DFT results

r2SCAN+rVV10 predicts that FeTeMoO6 in P21212 (remark: not the ground state) has a D_calc of 5.343 g/cm³, an avg. NN distance rNN of 1.848 Å, a unit-cell parameter a of 5.004 Å, a unit-cell edge length b of 5.278 Å, a c-axis lattice parameter of 8.834 Å and a mean distance between the iron site and the 6 closest atoms of 2.139 Å.
MACE-MPA-0 (machine-learned potential) predicts that MnAl6Ga2 intermetallic in P-62m has a C44 of 25.33 GPa, a ν (Hill average) of 0.365, a longitudinal acoustic velocity (polycrystalline average) of 5.057 km/s, a polycrystalline shear wave velocity of 2.331 km/s and an elastic Debye temperature θD of 314.3 K.
MS0 gives Hf2Ir2Co2ZnIn in P-4m2 a formation enthalpy of -0.61 eV per atom.
DFT (r2SCAN) gives Mg2Mo4NiRh5 intermetallic in I4/mmm (-1% biaxial strain in the (001) plane) a unit-cell parameter a of 3.897 Å, a c-axis lattice parameter of 22.55 Å, a D_calc of 9.755 g/cm³, an avg. NN distance rNN of 2.684 Å, a minimum first-shell coordination distance d_min of Ni of 2.719 Å and a longest Ni bond length in the first coordination shell of 2.755 Å.
DFT (r2SCAN) predicts that NiSiS in Pca21 has a harmonic mean of the directional hole effective masses of 0.411 m0.
r2SCAN+D3(BJ) gives InGaAlTe3 (indium gallium aluminum telluride) in Cm an electron effective mass m* of 0.26 m0.
WC gives YGaN2 (yttrium gallium nitride) in C2/m a calculated minimum direct energy gap of 1.674 eV.
EAM (force field) predicts that MgCu3 intermetallic in Pmmn (remark: doubtful: it relaxed to a cell whose proportions differ from the given one's by over 8%) has a Hill-averaged shear modulus GH of 24.56 GPa, a Young's modulus (Voigt–Reuss–Hill average) of 68.37 GPa, a ν (Hill average) of 0.392, a longitudinal acoustic velocity (polycrystalline average) of 4.804 km/s, a polycrystalline shear wave velocity of 2.027 km/s and an elastic Debye temperature θD of 277.1 K.
PET-OMAD-S (machine-learned potential) predicts that SrCuZnAs2 (strontium copper zinc arsenide) in C2 has a formation enthalpy of -0.55 eV per atom.
DFT-PBEsol gives Sc4SbS2 in Cmcm (-4.5% biaxial strain in the (001) plane) an atomic volume of 18.9 Å^3/atom.
hybrid DFT (HSE06) gives Nb2Mn3Pt intermetallic in P63/mmc a formation enthalpy of 0.63 eV per atom.
DFT (r2SCAN) gives TiW intermetallic in P42/mmc a formation enthalpy of -0.01 eV per atom.
DFT-PBEsol gives Sc9Al3N2 in P-3m1 (at 16 GPa) an atomic volume of 15.7 Å^3/atom.
DFT-PBEsol predicts that WP2 in I4/mcm has a density of states N(E) averaged over approximately EF ± 0.2 eV of 0.545 states/eV per atom.
DFT (LDA) predicts that Pb2HgSnS4 (lead mercury tin sulfide) in R-3m has an atomic volume of 23.0 Å^3/atom.
r2SCAN+SOC predicts that ScAl3N4 in P-43m has an atomic volume of 11.4 Å^3/atom.